Calculated properties

GGA-PBEsol run on ZrMoN2 (P-6m2), (11-20) surface, 6.0 Å film finished: electron work function = 3.69 eV